Within learned potential, on a structure that it relaxed and DFT didn't, Pd2Cu9Au2Zn3Sb2(001) surface (I4/mmm) (slab: large) is found to have an E_ads(S) from an ML potential on its own relaxed geometry without DFT relaxation of 0.25 eV.